Calculated properties

According to r2SCAN + spin-orbit coupling, holes in 2H-MoSe₂ (remark: The undoped crystal's own electrons and holes change the coefficient by 10 μV/K or more up to 10¹⁸ per cm³ at 900 K, and the second set's often at heavier doping and lower temperature too. Those values hang on the gap, and on giving electrons and holes the same relaxation time. r2SCAN usually makes a gap too narrow. HSE06 gives these bands a gap of 1.46 eV) has an absolute Seebeck coefficient S(T = 300 K) at doping level N = 1e+18 cm⁻³ of 483 μV K⁻¹, an absolute Seebeck coefficient S(T = 300 K) at doping level N = 1e+19 cm⁻³ of 288 μV K⁻¹, an absolute Seebeck coefficient S(T = 300 K) at doping level N = 1e+20 cm⁻³ of 122 μV K⁻¹ and an absolute Seebeck coefficient S(T = 300 K) at doping level N = 1e+21 cm⁻³ of 46 μV K⁻¹. At the r2SCAN + spin-orbit coupling level, electrons in CaSn2S3 (space group I4/mmm) (remark: The undoped crystal's own electrons and holes change the coefficient by 10 μV/K or more up to 10¹⁹ per cm³ at 600 K and up to 10¹⁹ at 900 K, and the second set's often at heavier doping and lower temperature too. Those values, of which some even have their sign reversed, hang on the gap, and on giving electrons and holes the same relaxation time. r2SCAN usually makes a gap too narrow. HSE06 gives these bands a gap of 0.47 eV) shows an absolute Seebeck coefficient S(T = 300 K) at doping level N = 1e+18 cm⁻³ of -460 μV K⁻¹, an absolute Seebeck coefficient S(T = 300 K) at doping level N = 1e+19 cm⁻³ of -266 μV K⁻¹, an absolute Seebeck coefficient S(T = 300 K) at doping level N = 1e+20 cm⁻³ of -90 μV K⁻¹ and an absolute Seebeck coefficient S(T = 300 K) at doping level N = 1e+21 cm⁻³ of -30 μV K⁻¹. According to r2SCAN + spin-orbit coupling, holes in clinopyroxene CaGe₂MgO₆ has an absolute Seebeck coefficient S(T = 300 K) at doping level N = 1e+18 cm⁻³ of 664 μV K⁻¹, an absolute Seebeck coefficient S(T = 300 K) at doping level N = 1e+19 cm⁻³ of 466 μV K⁻¹, an absolute Seebeck coefficient S(T = 300 K) at doping level N = 1e+20 cm⁻³ of 273 μV K⁻¹ and an absolute Seebeck coefficient S(T = 300 K) at doping level N = 1e+21 cm⁻³ of 115 μV K⁻¹. At the HSE06 + spin-orbit coupling level, electrons in Mg2CdO3 (space group P-3m1) shows an absolute Seebeck coefficient S(T = 300 K) at doping level N = 1e+18 cm⁻³ of -350 μV K⁻¹, an absolute Seebeck coefficient S(T = 300 K) at doping level N = 1e+19 cm⁻³ of -166 μV K⁻¹ and an absolute Seebeck coefficient S(T = 300 K) at doping level N = 1e+20 cm⁻³ of -47 μV K⁻¹.